DFT results

We ran HSE06+D3 on triclinic CuF$_{20}$In$_{4}$Sb [P-1] and found that its mean atomic volume is 14.7 Å3/atom.